## NdTeCl (space group P4/nmm), carriers: electrons, per-atom: 0.1
DFT (r2SCAN) results
Tc at 0.1 e/atom electron doping (r2SCAN): 3.9 K
r2SCAN-based critical temperature for superconductivity in anisotropic theory under n-type doping of 0.1 electrons per atom: 4.6 K
r2SCAN λep at 0.1 e⁻/atom doping: 0.71
logarithmic average phonon frequency ω_log at a doping of 0.1 electrons per atom in r2SCAN: 9.6 meV

## ordered Hf0.5Zr2.5N4 (space group R-3m), carriers: electrons, per-atom: 0.1
DFT (r2SCAN) results
Tc at 0.1 e/atom electron doping (r2SCAN): 11.1 K
r2SCAN-based critical temperature for superconductivity in anisotropic theory under n-type doping of 0.1 electrons per atom: 16.1 K
r2SCAN λep at 0.1 e⁻/atom doping: 0.65
logarithmic average phonon frequency ω_log at a doping of 0.1 electrons per atom in r2SCAN: 36.7 meV

## LaTeCl (space group P4/nmm), carriers: electrons, per-atom: 0.1
DFT (r2SCAN) results
Tc at 0.1 e/atom electron doping (r2SCAN): 0.0 K
r2SCAN-based critical temperature for superconductivity in anisotropic theory under n-type doping of 0.1 electrons per atom: 0.0 K
r2SCAN λep at 0.1 e⁻/atom doping: 0.23
logarithmic average phonon frequency ω_log at a doping of 0.1 electrons per atom in r2SCAN: 10.1 meV

## BaSnN2 (space group R-3m), carriers: electrons, per-atom: 0.1
DFT (r2SCAN) results
Tc at 0.1 e/atom electron doping (r2SCAN): 1.4 K
r2SCAN-based critical temperature for superconductivity in anisotropic theory under n-type doping of 0.1 electrons per atom: 1.7 K
r2SCAN λep at 0.1 e⁻/atom doping: 0.48
logarithmic average phonon frequency ω_log at a doping of 0.1 electrons per atom in r2SCAN: 15.0 meV

## α-quartz germanium oxide (space group P3_221), carriers: electrons, per-atom: 0.1
DFT (r2SCAN) results
Tc at 0.1 e/atom electron doping (r2SCAN): 13.2 K
r2SCAN-based critical temperature for superconductivity in anisotropic theory under n-type doping of 0.1 electrons per atom: 13.6 K
r2SCAN λep at 0.1 e⁻/atom doping: 1.13
logarithmic average phonon frequency ω_log at a doping of 0.1 electrons per atom in r2SCAN: 13.9 meV

## ScAlSe3 (space group R3m), carriers: electrons, per-atom: 0.1
DFT (r2SCAN) results
Tc at 0.1 e/atom electron doping (r2SCAN): 1.1 K
r2SCAN-based critical temperature for superconductivity in anisotropic theory under n-type doping of 0.1 electrons per atom: 1.1 K
r2SCAN λep at 0.1 e⁻/atom doping: 0.48
logarithmic average phonon frequency ω_log at a doping of 0.1 electrons per atom in r2SCAN: 11.3 meV

## SnS2 (space group Fd-3m), carriers: electrons, per-atom: 0.1
DFT (r2SCAN) results
Tc at 0.1 e/atom electron doping (r2SCAN): 8.7 K
r2SCAN-based critical temperature for superconductivity in anisotropic theory under n-type doping of 0.1 electrons per atom: 8.5 K
r2SCAN λep at 0.1 e⁻/atom doping: 0.75
logarithmic average phonon frequency ω_log at a doping of 0.1 electrons per atom in r2SCAN: 18.4 meV

## Ge2Si (space group P4_2/ncm), carriers: electrons, per-atom: 0.1
DFT (r2SCAN) results
Tc at 0.1 e/atom electron doping (r2SCAN): 4.2 K
r2SCAN-based critical temperature for superconductivity in anisotropic theory under n-type doping of 0.1 electrons per atom: 4.3 K
r2SCAN λep at 0.1 e⁻/atom doping: 0.70
logarithmic average phonon frequency ω_log at a doping of 0.1 electrons per atom in r2SCAN: 12.1 meV